Simulation summary

## NdZnSbO [P4/nmm]
r²SCAN, on the structure from HSEsol, of the electrons alone, at long wavelengths results
refractive index from the r2SCAN meta-GGA: 3.213
r²SCAN-calculated refractive index anisotropy Δn: 0.470

## Cu2Se3Si [Cc]
r²SCAN, on the structure from B3LYP, of the electrons alone, at long wavelengths results
refractive index from the r2SCAN meta-GGA: 3.179
r²SCAN-calculated refractive index anisotropy Δn: 0.298

## GaKSb4 [Pnma]
r²SCAN, on the structure from r²SCAN, of the electrons alone, at long wavelengths results
refractive index from the r2SCAN meta-GGA: 3.386
r²SCAN-calculated refractive index anisotropy Δn: 0.549

## Na2Ti3O7 [P21/m]
r²SCAN, on the structure from r²SCANh, of the electrons alone, at long wavelengths results
refractive index from the r2SCAN meta-GGA: 2.040
r²SCAN-calculated refractive index anisotropy Δn: 0.262

## burnt lime
r²SCAN, on the structure from r²SCANh, of the electrons alone, at long wavelengths results
refractive index from the r2SCAN meta-GGA: 1.877
r²SCAN-calculated refractive index anisotropy Δn: 0.000
experiment: refractive index 1.83 (cubic, at 589 nm, light microscopy)

## Dy2S5Zr [Pnma]
r²SCAN, on the structure from HSE06, of the electrons alone, at long wavelengths results
refractive index from the r2SCAN meta-GGA: 2.882
r²SCAN-calculated refractive index anisotropy Δn: 0.073